We ran B2GP-PLYP-D3(BJ)//ωB97X-D3(BJ) on gaseous GaCl(OEt) (name: chloro(ethoxo)gallium) (remark: not checked against measurements) and found that its vertical ionization energy is 8.59 eV, its adiabatic ionization energy is 7.51 eV, its vertical electron affinity is 1.91 eV, its adiabatic electron affinity is 2.66 eV and its anion vertical detachment energy is 3.26 eV.